Simulation summary

crystal & symmetry & functional & calculated density [g/cm^3] & cohesion energy [eV/atom] & density of states at the Fermi level [per eV per atom] \\
\hline
C1 Na1 O2 Ti2 & P-3m1 & r2SCAN & 4.35 & 6.15 & 0.213 \\